Computed values

Formula; Space group; Functional; Magnetic moment per atom [Bohr magnetons per atom]
SrSnNbN3; No. 54; DFT-r2SCAN; 0.00
Bi2IrSe5; No. 11; HSE06+D3; 0.00
Cs4NaPbNS3; No. 2; DFT-HSE06; 0.00
MgTa; No. 129; DFT-r2SCAN; 0.00